Calculated properties

Crystal, Space group, Method, Result
tetragonal Cu₂AuGeSe₄, "I4̄2m, No. 121", r²SCAN, Ge quadrupolar coupling magnitude 3.85 MHz; highest-frequency Ge NQR line 0.641 MHz; electric field gradient V_zz at Se 25.6 ×10²¹ V/m²; asymmetry parameter of the electric field gradient at Se 0.35
SrCaCuGa, Amm2, r²SCAN, Ca quadrupolar coupling magnitude 1.58 MHz; highest-frequency Ca NQR line 0.313 MHz; electric field gradient V_zz at Cu -4.59 ×10²¹ V/m²; asymmetry parameter of the electric field gradient at Cu 0.71; Cu quadrupolar coupling magnitude 24.4 MHz; highest-frequency Cu NQR line 13.2 MHz
orthorhombic Ti₂RuPt₅, "Pbam, No. 55", r²SCAN, Ru quadrupolar coupling magnitude 43.3 MHz; highest-frequency Ru NQR line 12.9 MHz
tetragonal V₂Fe₃Zn, "P4/mmm, No. 123", r²SCAN, Zn quadrupolar coupling magnitude 4.92 MHz; highest-frequency Zn NQR line 1.47 MHz
orthorhombic La₈CoNiRh₂, "Cmmm, No. 65", r²SCAN, Ni quadrupolar coupling magnitude 25.4 MHz; highest-frequency Ni NQR line 13.4 MHz; electric field gradient V_zz at Rh -10.4 ×10²¹ V/m²; asymmetry parameter of the electric field gradient at Rh 0.37
LaZnCl5, C2/c, r2SCAN+rVV10, Zn quadrupolar coupling magnitude 3.27 MHz; highest-frequency Zn NQR line 0.958 MHz
orthorhombic Mg₂Ag₃Al, "Cmcm, No. 63", r²SCAN, Al quadrupolar coupling magnitude 0.244 MHz; highest-frequency Al NQR line 0.070 MHz
MnBr2, P-3m1, r2SCAN+U+rVV10, Br quadrupolar coupling magnitude 24.2 MHz; highest-frequency Br NQR line 12.1 MHz
hexagonal Ba₃InCl₃F₆, "P6₃/m, No. 176", r²SCAN, In quadrupolar coupling magnitude 164 MHz; highest-frequency In NQR line 27.3 MHz; electric field gradient V_zz at Cl -1.34 ×10²¹ V/m²; asymmetry parameter of the electric field gradient at Cl 0.33; Cl quadrupolar coupling magnitude 2.64 MHz; highest-frequency Cl NQR line 1.34 MHz
tetragonal LaMgSiH, "P4/nmm, No. 129", r²SCAN, H quadrupolar coupling magnitude 0.011 MHz; highest-frequency H NQR line 0.008 MHz
BaMnH2Cl8, C2/m, r2SCAN+U+rVV10, Mn quadrupolar coupling magnitude 14.1 MHz; highest-frequency Mn NQR line 4.11 MHz; electric field gradient V_zz at H 1.14 ×10²¹ V/m²; asymmetry parameter of the electric field gradient at H 0.05; H quadrupolar coupling magnitude 0.079 MHz; highest-frequency H NQR line 0.060 MHz
tetragonal Sr₂Cu₄Sb₃As, "P4̄m2, No. 115", r²SCAN, As quadrupolar coupling magnitude 141 MHz; highest-frequency As NQR line 70.4 MHz